Simulation summary

[DFT-PBEsol] Mg7Zn (space group Fm-3m): volume per atom = 21 A^3/atom